First-principles data

At the r²SCAN+rVV10 level, the reaction F* + MoOCl4 → Cl* + MoOFCl3 on F/TiN(111) (1 ML, adsorbed at the next-layer N sites) (surface cell area 0.93 nm²) (remark: not checked against measurements; a structure isn't fully relaxed; the product isn't quite the equation's) shows an E(separated products) − E(separated reactants), with the surface annealed of -0.28 eV. At the rev-vdW-DF2//r²SCAN+rVV10 level, the reaction O-H* + Hf(NMe2)4 → O-Hf(NMe2)3* + HNMe2 (Hf(NMe2)4 = tetrakis(dimethylamido)hafnium) at a full inhibitor layer of dichlorodimethylsilane (bound by SiMe2Cl2 + H* → SiC2H6Cl* + HCl; 3.3 per nm²) on amorphous HfO2 surface with an OH density of 6.7 nm⁻² (surface cell area 1.19 nm²) (remark: not checked against measurements; a surface atom is drawn up, over an unknown barrier; one patch of a glass that a learned potential made) shows a ΔE, separated reactants → adsorbed products of 0.93 eV and an energy of the separated products relative to the separated reactants of 1.22 eV. At the optB88-vdW//r²SCAN+rVV10 level, the reaction AlHMe2 → AlCH4* + CH2* + H* (in which further bonds part too; AlHMe2 = hydridodimethylaluminium) on clean Ru(0001) (surface cell area 1.01 nm²) (remark: not checked against measurements) shows a ΔE, separated reactants → adsorbed products of -3.23 eV. According to optB88-vdW//r²SCAN+rVV10, the reaction CoCp(CO)2 → Co(C5H5)(CO)* + CO (CoCp(CO)2 = dicarbonyl(cyclopentadienyl)cobalt) at a full inhibitor layer of acetic acid (bound by AcOH + OH* → C2H3O2* + H2O; 3.4 per nm²), less one molecule per cell, on amorphous SiO2 surface with an OH density of 4.1 nm⁻² (surface cell area 1.45 nm²) (remark: not checked against measurements; one patch of a glass that a learned potential made; the slab has a lower form) has a ΔE, separated reactants → adsorbed products of 1.17 eV and an energy of the separated products relative to the separated reactants of 1.42 eV. According to rev-vdW-DF2//r²SCAN+rVV10, the reaction [O]* + Mo(CO)6 → [O]Mo(CO)5* + CO at a full inhibitor layer of acetic acid (bound by AcOH → C2H3O* + O* + ½ H2; 3.9 per nm²) on clean Mo(110) (surface cell area 1.54 nm²) (remark: not checked against measurements) has a ΔE, separated reactants → adsorbed products of -0.36 eV and an energy of the separated products relative to the separated reactants of 0.67 eV. According to r²SCAN+rVV10, the reaction Ru(tmm)(CO)3 → Ru(tmm)(CO)2* + CO (Ru(tmm)(CO)3 = tricarbonyl(trimethylenemethane)ruthenium) at a full inhibitor layer of aniline (bound by aniline → C6H6N* + H*; 2.7 per nm²) on bare amorphous Al2O3 surface (surface cell area 1.11 nm²) (remark: not checked against measurements; one patch of a glass that a learned potential made) has a ΔE, separated reactants → adsorbed products of 1.65 eV and an energy of the separated products relative to the separated reactants of 1.48 eV. According to optB88-vdW//r²SCAN+rVV10, the reaction MoCl5 → MoCl5* (between the inhibitors) at a full inhibitor layer of pinacolborane (bound by HBpin → BC6H12O2* + ½ H2; 2.7 per nm²) on clean W(110) (surface cell area 1.48 nm²) (remark: not checked against measurements; the inhibitors move aside, over an unknown barrier) has a ΔE, separated reactants → adsorbed products of -3.10 eV. At the HSE06-D3(BJ)//r²SCAN+rVV10 level, the reaction Ru(EtCp)2 → C14H17Ru* + H* (by C-H scission, and then H2O leaves to the gas; Ru(EtCp)2 = bis(ethylcyclopentadienyl)ruthenium) at a full inhibitor layer of butanethiol (bound by BuSH + OH* → C4H9S* + H2O; 4.1 per nm²), less one molecule per cell, on amorphous MoO3 slab with a surface OH density of 4.1 per nm², modeling the native oxide on molybdenum (surface cell area 1.46 nm²) (remark: not checked against measurements; its electronic state is in doubt; one patch of a glass that a learned potential made) shows a ΔE, separated reactants → adsorbed products of -0.04 eV and an energy of the separated products relative to the separated reactants of 1.50 eV.